{"compound": "SrCu2As2", "space_group": "P-3m1", "system": "-2.4% biaxial strain in the (0001) plane", "method": "CHGNet 0.3.0 (machine-learned potential)", "E_strain [meV per atom]": 3.453, "avg. in-plane stress (+ = tension) [GPa]": -0.935}
{"compound": "hexagonal BaLiP", "space_group": "P-6m2", "method": "DFT-LDA", "volume per atom [Å^3/atom]": 23.9}
{"compound": "KY2CuS4", "space_group": "Cmcm", "method": "PET-MAD-S 1.6 (machine-learned potential)", "formation energy from the elements [eV atom⁻¹]": -1.97}
{"compound": "orthorhombic CuNa3O2", "space_group": "Ibam", "system": "(001)-plane biaxial strain: -2.4%", "method": "GGA-PBE", "theoretical band gap [eV]": 1.40}
{"compound": "TiWRu2", "space_group": "P4/mmm", "method": "GGA-PBEsol", "volume per atom [Å^3/atom]": 14.3}
{"compound": "monoclinic Cd2HgMgTe4", "space_group": "Pm", "system": "-1.5% uniaxial strain parallel to [010]", "method": "GGA-PBEsol", "CBM effective mass [m0]": 0.06}
{"compound": "tetragonal BaClF", "space_group": "P4/nmm", "system": "(100)-plane biaxial strain: -1%", "method": "PET-OMat-S (machine-learned potential)", "E_strain [meV per atom]": 1.147, "avg. in-plane stress (+ = tension) [GPa]": -0.762}
{"compound": "orthorhombic Cd4HgSe2Te3", "space_group": "Imm2", "system": "(100)-plane biaxial strain: -0.5%", "method": "GGA-PBEsol", "largest Hg–ligand distance in the first coordination shell [Å]": 2.802, "(100) out-of-plane strain [%]": 0.485}